{"compound": "MoS2", "system": "PKA on the S sublattice, 2H polytype, bonded to 3 Mo, 150-atom cell at 0 K, r2SCAN+rVV10 lattice, recoil about 3° off [0001] and 47° from a bonded neighbour, impact parameter 0.2 Å to the S atom 3.1 Å ahead, single trajectory at 32.6 eV recoil energy", "method": "r2SCAN molecular dynamics", "kinetic energy of the struck atom (at 444.5 fs) [eV]": 0.11, "kinetic energy of the struck atom (at 663.16 fs) [eV]": 0.40}
{"compound": "Sb2Te3", "system": "PKA on the Te sublattice, tetradymite structure, site with 3 Sb neighbours, 140 atoms, T = 0 K, r2SCAN+rVV10 lattice, knock-on along [0.68 -1 0.32 0.05] at 28° to the closest bond direction, path passing 1.2 Å from the Te atom 4.1 Å ahead, one run, E_PKA = 18.8 eV", "method": "r2SCAN molecular dynamics", "kinetic energy of the struck atom (at 7.22 fs) [eV]": 18.45, "kinetic energy of the struck atom (at 11.5 fs) [eV]": 17.73, "kinetic energy of the struck atom (at 15.88 fs) [eV]": 16.37, "kinetic energy of the struck atom (at 22.91 fs) [eV]": 12.74, "kinetic energy of the struck atom (at 37.41 fs) [eV]": 7.68, "kinetic energy of the struck atom (at 54.47 fs) [eV]": 5.35}